Simulation summary

Q: What does HSE06 hybrid DFT give for GaGeO3 [P2_1/c] (carriers: electrons)?
A: The min[E_CB2(k) − E_CB1(k)] for k near the CBM (HSE06, up to 5 eV) is 0.00 eV.

Q: What does HSE06 hybrid DFT give for Ca2SnO4 [Pbam]?
A: The min[E_CB2(k) − E_CB1(k)] for k near the CBM (HSE06, up to 5 eV) is 1.42 eV.